| formula | system | theory | remark | result |
|---|---|---|---|---|
| amorphous gallium zinc oxide with an atomic Ga:Zn ratio of 1:5 | Ga atom (neighbours O at 1.82, 1.83, 1.85 and 1.94 Å; nearest metal Zn at 2.99 Å; 3.6 Å from the defect) at interstitial H (charge +1; as a hydroxyl; nearest metals Zn at 2.6 Å, Zn at 2.7 Å, Zn at 2.8 Å, Zn at 3.0 Å and Zn at 3.0 Å) | HSE06 on r2SCAN geometries | such values missed their lab check; a learned potential made the glass; includes a lasting rearrangement of the glass | quadrupole coupling C_Q of ⁷¹Ga 16.7 MHz; field-gradient asymmetry η 0.71 |
| gaseous MoO2(SiBrCl2)Br | - | ωB97X-D3(BJ) | a species has a lower, rearranged form | dipole moment 1.34 D |